Calculations on a 2D sheet of monoclinic BiSbS3 (Cm, No. 8) (1-layer-thick film) with PBE+D3(BJ) (remark: doubtful) yield an electron affinity of 5.09 eV.
With PBEsol, we obtain for monoclinic Zn3S2Se (Cm, No. 8) a mean distance from Zn to its 4 nearest neighbours of 2.360 Å.
With PBE, we obtain for the (0 1 0) monoclinic ordered GaAs0.5P0.5 surface (Cm, No. 8) (11.7-Å-thick slab) (remark: doubtful: it includes the strain energy of another functional's geometry) a surface energy of 0.55 J/m².
With PBE, we obtain for the Al_Si defect in ahrensite (iron orthosilicate) (1 out of 4) a density of states within about 0.4 eV of the Fermi level of 0.356 states/eV per atom, a spin polarisation near the Fermi level of -98.96 %, a net spin moment of the cell of 33 μB and a largest spin moment on one atom of 3.674 μB.
With rev-vdW-DF2, we obtain for the neutral Lu_Ir defect in rhombohedral Lu2IrAgBi2 (R3m, No. 160) (24 atoms per supercell, pure elements as reference) (remark: doubtful: it includes the strain energy of another functional's geometry) a formation energy of 3.50 eV.
With AM05, we obtain for NaLiTaNbS6 (R3) a volume of 21.0 Å³ per atom.
Calculations on a 2D sheet of trigonal C2As2Te (P-3m1, No. 164) (1-layer-thick film) with PBE+D3(BJ) yield a formation energy of 0.89 eV per atom.
Calculations on the (1 1 1) face of cubic potassium telluride (K2Te) (Fm-3m, No. 225) (9.5-Å-thick slab) with HSE06@PBE yield an ionization energy of 4.04 eV.
Calculations on monoclinic Ta3SbN4O4 (Cm, No. 8) with HSE06@PBE yield a computed band gap of 3.42 eV.
Calculations on the neutral Te_In defect in rhombohedral ordered In0.5Ga0.5Se0.5Te0.5 (R3m, No. 160) ((0001) biaxial strain ε = +1% (indexed on the ordered crystal's axes), 28 atoms per cell) with LDA yield a computed gap between filled and empty levels of 0.000 eV.
With optB88-vdW, we obtain for the Cl_S defect (next to 3 Zr) in trigonal ZrWS2Se2 (P3m1, No. 156) (25% Cl substitution) a density of states within about 0.4 eV of the Fermi level of 0.331 states/eV per atom.
Calculations on the Ti_V defect in rhombohedral LiVF3 (R3c, No. 161) (25% Ti substitution) with PBEsol yield a net spin moment of the cell of 11 μB and a largest spin moment on one atom of 2.708 μB.
With r2SCAN, we obtain for rhombohedral InGaSe3 (R3c, No. 161) (remark: doubtful: it includes the strain energy of another functional's geometry) a formation energy of -0.55 eV per atom.
Calculations on tetragonal CoAu (P4/mmm, No. 123) with WC yield a magnetic moment of 0.88 μB per atom.
With PBE, we obtain for the (100) surface of PtPdSi2 (Pmn21) (3.5 Å film) (remark: doubtful: it includes the strain energy of another functional's geometry) a surface energy of 1.16 J/m².
Calculations on a sheet of BiSbTe3 with PBE yield a lattice constant a of 4.359 Å, a lattice constant b of 7.566 Å and a height between the outermost atoms of 7.497 Å.
With MACE-MPA-0 (machine-learned potential), we obtain for rhombohedral NiZnSe2 (R-3m, No. 166) a shear modulus (Hill average) of 31.99 GPa, a Young's modulus (Hill average) of 85.21 GPa, an elastic constant C11 of 130.6 GPa, an elastic constant C12 of 59.48 GPa, an elastic constant C13 of 64.74 GPa and an elastic constant C33 of 121.5 GPa.
With PBEsol, we obtain for a neutral Co-on-Al antisite (14-fold site) in Ru2CoNiAl4 (R-3m) (32-atom cell, from the pure elements) a formation energy of 2.31 eV.
With HSE06@PBE, we obtain for the (1 0 0) face of monoclinic magnesium metasilicate (MgSiO3) (C2/m, No. 12) (12.3-Å-thick slab) an electron affinity of 2.62 eV.
Calculations on the neutral v_W defect (site 3 of 3) in orthorhombic ordered WS1.5Te0.5 (Imm2, No. 44) (24 atoms per supercell, pure elements as reference) with PBE+D3(BJ) yield a formation energy of 6.07 eV.
With PBE+rVV10L, we obtain for the Si_Sb defect in monoclinic CdSbS2Br (C2/m, No. 12) (16.7% Si substitution) a net spin moment of the cell of 0.997 μB and a largest spin moment on one atom of 0.238 μB.
Calculations on the (11-20) trigonal RuCoNiAl6 surface (P3m1, No. 156) (4.0-Å-thick slab) with PBEsol yield a work function of 4.36 eV.
Calculations on tetragonal InAl2P3 (I-4m2, No. 119) with PBEsol yield a volume of 22.0 Å³ per atom.
With PBE, we obtain for a neutral O vacancy (site 3 of 4) in Re2MoO9 (Cmmm) (24-atom cell) a mean outward shift of the defect site's first shell of neighbours of 0.101 Å and a largest shift of a host atom of 0.101 Å.
With PBEsol, we obtain for In substituting for Ga in ThGa2 (I41/amd) (under +1.6% of biaxial strain in the (001) plane, 12.5% In) a lattice constant a of 4.278 Å, a lattice constant c of 14.71 Å, a mean distance from the doped site to its 3 nearest neighbours of 2.550 Å and a change in volume per atom of 1.871 %.
With HSE06, we obtain for a neutral Sb vacancy in a sheet of BiSbSeTe2 (20-atom cell) a computed gap between filled and empty levels of 0.000 eV.
Calculations on a sheet of BiInTe3 (C2/m) (2 layers) with LDA (remark: doubtful: it includes the strain energy of another functional's geometry) yield a cleavage energy of 0.31 J/m².
With LDA, we obtain for RhCuF8 (Imm2) a lattice constant a of 6.232 Å, a lattice constant b of 6.980 Å, a lattice constant c of 5.265 Å, a density of 4.617 g/cm³, a mean distance to the nearest neighbour of 1.800 Å and a shortest distance between two atoms of 1.711 Å.
With AM05, we obtain for CuO (P42/mmc) a density of states within about 0.2 eV of the Fermi level of 0.563 states/eV per atom and a mean Fermi velocity of 2.939 10⁵ m/s.
With PBEsol, we obtain for the (11-20) rhombohedral CoCuSi4 surface (R-3m, No. 166) (3.8-Å-thick slab) a surface energy of 1.42 J/m².
With PBEsol, we obtain for the (1 0 0) tetragonal LaRu2As2 surface (I4/mmm, No. 139) (6.3-Å-thick slab) a surface energy of 1.70 J/m².
With PBEsol, we obtain for orthorhombic ordered WGe0.5Si1.5 (Amm2, No. 38) a density of states within about 0.2 eV of the Fermi level of 0.128 states/eV per atom.